ZnSiN2 in P3m1, S substituting for N (next to 1 Si), under +3.6% of biaxial strain in the (0001) plane (on the ordered crystal's own axes), 1 in 18 / PBEsol / lattice parameter along the a axis: 3.153 angstrom / unit cell dimension c: 5.197 angstrom / average distance from the dopant atom to the nearest neighboring atom: 2.101 angstrom / lattice volume change on a per-atom basis: 1.380 %